Simulation summary

Crystal; System; Theory; Remark; Impurity segregation energy with respect to a substitutional lattice site in bulk NiSi₂ (negative if bound) [eV]
S substituting for Si at the coincidence interface of Si-terminated NiSi2(111) with Ti-terminated TiN(111); solute replacing Si, d = 0.6 Å from the interface plane, solute density 1/0.88 nm⁻², coincidence cell 7:12, twist 10.9°, ε(TiN) = -2.8%, -2.8%; DFT-r2SCAN; "not checked against measurements; an idealized interface, with no sites tried inside the TiN"; -1.49
Cu substituting for Ni at the Σ11 (113)[1-10] symmetric tilt grain boundary in fluorite NiSi2; substituting on the most compressed Ni site, one solute atom per 0.72 nm²; DFT-r2SCAN; not checked against measurements; -0.18